CsGaO2 [Fd-3m] was studied in HSE06 hybrid DFT, where its volume equals 18.7 Å³/atom.

Yb2Zn17 [R-3m] was studied in r2SCAN meta-GGA, where its net spin moment equals 0.00 Bohr magnetons per atom.

Within r2SCAN+rVV10, SrZn2As2 [P-3m1] is found to have a net spin moment of 0.00 Bohr magnetons per atom.

A neutral vacant bismuth site (Va_{Bi}) in Ca4Bi2O9 [P-3c1] (Bi-rich) was studied in r2SCAN meta-GGA, where its defect formation enthalpy ΔH_f equals 7.99 eV.

Within r2SCAN meta-GGA, La2Ni4GaSi3 [P-4m2] is found to have a mass per unit volume of 6.77 g/cc, a decomposition energy (negative if stable) of 14 meV/atom, an E_coh of 5.05 eV/atom and a DOS(E_F) of 0.67 per eV per atom.

Within the study of doping limits (r2SCAN+rVV10, against HSE06's band edges), PbSnTeSe [R3m] is found to have a CBM energy minus n-type Fermi-level pinning energy of 0.15 eV and a p-type Fermi-level pinning energy above the valence-band maximum of -0.58 eV.

Within r2SCAN+rVV10, the GaAlO3 (112) surface [Pna21] is found to have a surface energy γ of 1.81 J/m^2.

Within r2SCAN meta-GGA, the CaNi3Al2 (201) surface [Cmmm] (no spin) is found to have a surface energy γ of 1.45 J/m^2.